First-principles data

We ran r²SCAN+rVV10 with HSE06 band edges on Cmcm ZrSi2 (010) on a P63/mmc SrCuAs (10-10) substrate (remark: this method failed a lab check: a barrier's change between two metals on one substrate) and found that its Schottky barrier height for electrons is 0.737 eV and its Schottky barrier height for holes is -0.212 eV. When AlAs (001) contacted by Mo is calculated with r²SCAN, the interfacial energy is 1.65 J m⁻². When I4/mmm In (110) on a P6322 Ni3N (0001) substrate is calculated with r²SCAN+rVV10, the ideal work of separation (W_sep) is 2.85 J m⁻², the smallest cross-interface atomic separation is 2.51 Å and the contact potential difference is -1.17 eV. When R-3m NaLuS2 (10-14) on a R-3m CdCN2 (01-12) substrate is calculated with r²SCAN+rVV10, the ideal work of separation (W_sep) is 0.700 J m⁻², the smallest cross-interface atomic separation is 2.36 Å and the interface dipole barrier is 0.349 eV. We ran r²SCAN+rVV10 on Im-3m Ta (110) on a Pm-3m YMg (110) substrate and found that its ideal work of separation (W_sep) is 3.01 J m⁻², its smallest cross-interface atomic separation is 3.01 Å and its contact potential difference is 1.24 eV. We ran r²SCAN+rVV10 with HSE06 band edges on monolayer PtSe2 on VTe2 (remark: this method failed a lab check: a barrier's change between two contacts, against spectra) and found that its Schottky barrier height for electrons is 0.817 eV and its Schottky barrier height for holes is 0.924 eV. When Fm-3m Al (111) on an Ibam Ba2ZnBi2 (010) substrate is calculated with r²SCAN+rVV10 (remark: this method failed a lab check: work of separation), the ideal work of separation (W_sep) is 0.806 J m⁻². When P63/mmc Ta4AlC3 (0001) on a Pnma Sb2Se3 (100) substrate is calculated with r²SCAN+rVV10 with HSE06 band edges (remark: this method failed a lab check: a barrier's change between two metals on one substrate), the Schottky barrier height for electrons is 0.825 eV and the Schottky barrier height for holes is 0.516 eV. We ran r²SCAN with HSE06 band edges on ErAs on GaAs(001) (remark: this method failed a lab check: a barrier's change between two contacts on one III–V crystal; this method failed a lab check: a barrier's change between two nitrides or other such compounds on Si or Ge; 4f levels left out) and found that its Schottky barrier height for electrons is 1.05 eV and its Schottky barrier height for holes is 0.176 eV. As measured, ErAs on GaAs has a Schottky barrier for electrons of 0.88 eV (approximate; depends on GaAs orientation and deposition). When Sc3SbTe2 (Immm, orthorhombic) is calculated with r²SCAN+rVV10, the shear modulus μ is 38 GPa and the modulus of elasticity in tension is 96 GPa. When P-4m2 AlInP2 (100) [zincblende (110)] on a Pm-3m BaSnO3 (100) substrate, coincidence cell 4 is calculated with r²SCAN+rVV10, the ideal work of separation (W_sep) is 1.64 J m⁻², the smallest cross-interface atomic separation is 1.73 Å and the interface dipole barrier is 0.732 eV. When I-4 ZnIn2Se4 (100) on a P4/nmm CaHI (001) substrate is calculated with r²SCAN+rVV10, the ideal work of separation (W_sep) is 0.163 J m⁻², the smallest cross-interface atomic separation is 3.81 Å and the interface dipole barrier is 0.00265 eV. We ran r²SCAN on Dy2FeGa6 (Fm-3m) and found that its shear modulus μ is 33 GPa and its modulus of elasticity in tension is 89 GPa. We ran r²SCAN+rVV10 on Fm-3m Ni (100) on a Pnma Ba3GeO (010) substrate (remark: this method failed a lab check: work of separation) and found that its ideal work of separation (W_sep) is 1.57 J m⁻². When R-3m RbLuO2 (0001) on a Pnna BiNbO4 (010) substrate is calculated with r²SCAN+rVV10, the ideal work of separation (W_sep) is 0.889 J m⁻², the smallest cross-interface atomic separation is 2.19 Å and the interface dipole barrier is -3.46 eV. We ran r²SCAN+rVV10 with HSE06 band edges on Cmcm YGe3 (010) on a R-3m RbHoSe2 (10-14) substrate, coincidence cell 2 (remark: this method failed a lab check: a barrier's change between two metals on one substrate; 4f levels left out) and found that its Schottky barrier height for electrons is 0.222 eV and its Schottky barrier height for holes is 2.34 eV. We ran r²SCAN+rVV10 on Fm-3m Au(110) on P42/n Ag4SiO4(111) (remark: this method failed a lab check: work of separation) and found that its ideal work of separation (W_sep) is 1.44 J m⁻². We ran r²SCAN+rVV10 on Au (111) in contact with ZrN (001) and found that its separation work is 2.35 J m⁻², its work of adhesion (capped at twice the metal surface energy) is 2.35 J m⁻², its contact angle is 22.6 degrees and its vertical distance across the interface is 2.65 Å. We ran r²SCAN+rVV10 with HSE06 band edges on Fm-3m Al (100) on a Pnma Ca2GeO4 (100) substrate (remark: this method failed a lab check: a barrier's change between two metals on one substrate) and found that its Schottky barrier height for electrons is 0.970 eV and its Schottky barrier height for holes is 4.48 eV. We ran r²SCAN+rVV10 on Im-3m K(111) on P-3m1 HfSe2(0001) and found that its smallest cross-interface atomic separation is 3.09 Å and its interface dipole barrier is -2.77 eV. When β-Al0.75In0.25GaO3/β-Al1.25Ga0.75O3 on β-Al0.75In0.25GaO3(010) is calculated with a dielectric-dependent hybrid+SOC (remark: this method failed a lab check: barrier for holes), the VBM of β-Al0.75In0.25GaO3 relative to β-Al1.25Ga0.75O3 is 0.0993 eV. When the junction between In0.1875Al0.125Ga0.6875As and Al0.875Ga0.125As0.8125Sb0.1875 grown on GaAs(001) is calculated with HSE06+SOC, the CBM of Al0.875Ga0.125As0.8125Sb0.1875 relative to In0.1875Al0.125Ga0.6875As is 0.124 eV, the VBM of In0.1875Al0.125Ga0.6875As relative to Al0.875Ga0.125As0.8125Sb0.1875 is 0.157 eV, the calculated Eg(In0.1875Al0.125Ga0.6875As) is 1.23 eV and the calculated Eg(Al0.875Ga0.125As0.8125Sb0.1875) is 1.51 eV. When MgCdZn2S4 (I-42m, tetragonal) is calculated with r²SCAN, the shear modulus μ is 25 GPa and the modulus of elasticity in tension is 68 GPa. We ran r²SCAN+rVV10 on P63/mmc Mg (10-11) on a P42/mnm MgH2 (110) substrate and found that its smallest cross-interface atomic separation is 1.92 Å and its interface dipole barrier is 0.256 eV. When P4mm BaTiO3 (100) on a Pa-3 RuS2 (100) substrate is calculated with r²SCAN+rVV10, the ideal work of separation (W_sep) is 0.942 J m⁻² and the smallest cross-interface atomic separation is 2.62 Å. We ran HSE06 with r²SCAN's spin-orbit shift on a ScOBr/WSe2 heterobilayer and found that its calculated Eg(WSe2) is 1.72 eV and its calculated Eg(ScOBr) is 4.83 eV. When R3m NiS (11-20) on an Im-3m Ra (100) substrate is calculated with r²SCAN+rVV10, the ideal work of separation (W_sep) is 2.85 J m⁻² and the smallest cross-interface atomic separation is 2.95 Å. We ran r²SCAN+rVV10 with HSE06 band edges on Fm-3m Al (111) on a P63mc ZnS (0001)A substrate (remark: this method failed a lab check: a barrier's change between two metals on one substrate) and found that its Schottky barrier height for electrons is 1.51 eV and its Schottky barrier height for holes is 1.93 eV. Measurements on Al on ZnS find a Schottky barrier for electrons of 0.8 eV (300 K, n-type). We ran r²SCAN+rVV10 with HSE06 band edges on Pm-3m LaPd3 (100) on a R-3m NaTlO2 (10-14) substrate (remark: this method failed a lab check: a barrier's change between two metals on one substrate) and found that its Schottky barrier height for electrons is -0.667 eV and its Schottky barrier height for holes is 2.49 eV. We ran HSE06+SOC on the junction between ZnCdS (Zn content 25%) and Ge grown on Ge0.90625Sn0.09375(110) (remark: this method failed a lab check: barrier for electrons) and found that its CBM of Ge relative to Zn0.25Cd0.75S is 0.135 eV. When Fe2MnGe(100) (Fm-3m, cubic) is calculated with r²SCAN, the surface energy γ is 1.7 J m⁻². We ran r²SCAN+rVV10 on Immm Ti3B4(001) on Fm-3m NaF(100) (remark: this method failed a lab check: work of separation) and found that its ideal work of separation (W_sep) is 0.517 J m⁻².